- Nb2CSi (space group Pmn2_1): PET-OMat-S (machine-learned potential) heat of formation -0.4 eV per atom